{"compound": "HfV₂H₄", "space_group": "I4₁/a", "system": "biaxial ε∥ = +2%, (100) plane", "method": "MACE-MPA-0 (machine-learned potential)", "strain-induced change in total energy [meV per atom]": 5.217, "mean biaxial stress (tension positive) [GPa]": 4.971}
{"compound": "Mn₃Co₃AsP₂", "space_group": "P6̄2m", "system": "strained +6.75% in shear between [11̄00] and [112̄0]", "method": "PET-OMat-S (machine-learned potential)", "strain-induced change in total energy [meV per atom]": 13.88, "shear component of the stress tensor [GPa]": 5.523}
{"compound": "cotunnite (PbCl2)", "space_group": "Pnma", "system": "+4.5% biaxial strain in the (001) plane, other dimensions held", "method": "PET-OMat-S (machine-learned potential)", "strain-induced change in total energy [meV per atom]": 16.45, "mean biaxial stress (tension positive) [GPa]": 1.837}
{"compound": "CoAl2O4", "space_group": "Fd-3m", "system": "+3.6% biaxial strain in the (001) plane, other dimensions held", "method": "PET-OMat-S (machine-learned potential)", "strain-induced change in total energy [meV per atom]": 30.26, "mean biaxial stress (tension positive) [GPa]": 12.74}
{"compound": "CsBSe₃", "space_group": "P2₁/c", "system": "ε_[010] = -3%, uniaxial", "method": "PBEsol", "strain-induced change in total energy [meV per atom]": 1.651, "applied uniaxial stress (σ > 0 for tension) [GPa]": -0.614}
{"compound": "PdNiSi₂", "space_group": "Pmc2₁", "system": "ε_[001] = +1%, uniaxial", "method": "MACE-MPA-0 (machine-learned potential)", "strain-induced change in total energy [meV per atom]": 0.643, "applied uniaxial stress (σ > 0 for tension) [GPa]": 1.535}
{"compound": "β-cristobalite silicon(IV) oxide", "space_group": "Fd3̄m", "system": "biaxial ε∥ = +1%, (110) plane", "method": "PBE", "strain-induced change in total energy [meV per atom]": 2.494, "mean biaxial stress (tension positive) [GPa]": 2.496}
{"compound": "Pt₃TeS₂Se₃", "system": "sheet, biaxial strain ε∥ = -1%", "method": "PBEsol", "strain-induced change in total energy [meV per atom]": 2.478, "average in-plane stress (tensile positive) [N/m]": -0.991}
{"compound": "ScTi₃N₄", "space_group": "Pm3̄m", "system": "biaxial ε∥ = +1%, (001) plane", "method": "GFN1-xTB (tight binding)", "strain-induced change in total energy [meV per atom]": 2.122, "mean biaxial stress (tension positive) [GPa]": 2.936}
{"compound": "CeC₃O₆H₃", "space_group": "R3m", "system": "biaxial ε∥ = +1%, (0001) plane", "method": "MACE-MPA-0 (machine-learned potential)", "strain-induced change in total energy [meV per atom]": 0.825, "mean biaxial stress (tension positive) [GPa]": 1.221}
{"compound": "PtPd₂Ni₃Si₃", "space_group": "Amm2", "system": "strained +2.25% in shear between [010] and [001]", "method": "MACE-MPA-0 (machine-learned potential)", "strain-induced change in total energy [meV per atom]": 1.263, "shear component of the stress tensor [GPa]": 1.408}
{"compound": "HfPtS₄", "space_group": "P2/m", "system": "biaxially strained by +2% in the (100) plane, cell otherwise fixed", "method": "vdW-DF-C09", "strain-induced change in total energy [meV per atom]": 8.388, "mean biaxial stress (tension positive) [GPa]": 3.267}
{"compound": "NiO (nickelous oxide)", "system": "sheet, uniaxially strained in-plane by -2.4%, normal to a shortest lattice vector", "method": "rigid-ion Morse (force field)", "strain-induced change in total energy [meV per atom]": -17.82, "uniaxial stress as force per unit width (positive for tension) [N/m]": 0.106}
{"compound": "SnSiGe2", "space_group": "P-4m2", "system": "+1.5% biaxial strain in the (100) plane", "method": "SevenNet-l3i5 (machine-learned potential)", "strain-induced change in total energy [meV per atom]": 3.502, "mean biaxial stress (tension positive) [GPa]": 1.469}
{"compound": "Te₃MoO₁₂", "space_group": "R3̄", "system": "biaxial ε∥ = +0.5%, (0001) plane", "method": "optB88-vdW", "strain-induced change in total energy [meV per atom]": 0.295, "mean biaxial stress (tension positive) [GPa]": 0.673}
{"compound": "Sn3Ge3Si4", "space_group": "Imm2", "system": "+1.2% biaxial strain in the (100) plane", "method": "GFN1-xTB (tight binding)", "strain-induced change in total energy [meV per atom]": 2.702, "mean biaxial stress (tension positive) [GPa]": 1.402}
{"compound": "thortveitite-type indium pyrosilicate", "system": "ε_[100] = +2.4%, uniaxial", "method": "PBEsol", "strain-induced change in total energy [meV per atom]": 3.917, "applied uniaxial stress (σ > 0 for tension) [GPa]": 4.436}
{"compound": "ordered NaAl₀.₅In₀.₅Si₂O₆", "space_group": "C2", "system": "biaxial ε∥ = +1.2%, (001) plane", "method": "PET-MAD-S 1.6 (machine-learned potential)", "strain-induced change in total energy [meV per atom]": 2.161, "mean biaxial stress (tension positive) [GPa]": 2.530}
{"compound": "In4Ga3AlN8", "space_group": "P-4", "system": "+1% biaxial strain in the (001) plane", "method": "MACE-MPA-0 (machine-learned potential)", "strain-induced change in total energy [meV per atom]": 1.230, "mean biaxial stress (tension positive) [GPa]": 1.441}
{"compound": "HfZr₄CN₄", "space_group": "Imm2", "system": "strained +1.5% in shear between [100] and [001]", "method": "PET-OMAD-S (machine-learned potential)", "strain-induced change in total energy [meV per atom]": 1.708, "shear component of the stress tensor [GPa]": 3.081}
{"compound": "alpha-AlF3", "space_group": "R-3c", "system": "+1% biaxial strain in the (0001) plane", "method": "PET-OMat-S (machine-learned potential)", "strain-induced change in total energy [meV per atom]": 0.452, "mean biaxial stress (tension positive) [GPa]": 0.575}
{"compound": "h-boron nitride", "system": "biaxial ε∥ = -2.4%, (0001) plane", "method": "rVV10", "strain-induced change in total energy [meV per atom]": 36.86, "mean biaxial stress (tension positive) [GPa]": -28.41}
{"compound": "β-Si3N4", "space_group": "P63/m", "system": "+4.5% shear strain between [1-100] and [11-20]", "method": "PET-OMat-S (machine-learned potential)", "strain-induced change in total energy [meV per atom]": 7.506, "shear component of the stress tensor [GPa]": 5.013}
{"compound": "rock-salt CaO", "space_group": "Fm-3m", "system": "+3% biaxial strain in the (001) plane", "method": "PBEsol+D4", "strain-induced change in total energy [meV per atom]": 17.67, "mean biaxial stress (tension positive) [GPa]": 6.529}